According to r²SCAN, Ag on Zn's site next to Ga on Zn's site in wurtzite ZnO (P63mc) (in its lowest form at each charge) (remark: not checked against measurements) has a lowest of the three principal elastic dipole components, charge +1, Fermi level pinned to the VBM (positive = lattice dilation) of 4.4 eV, an intermediate principal value of the elastic dipole tensor (positive = expansive) for charge state +1, Fermi level at the VBM of 7.0 eV and a highest elastic dipole principal value for the defect with charge +1, Fermi level at the top of the valence band (expansion positive) of 10.3 eV.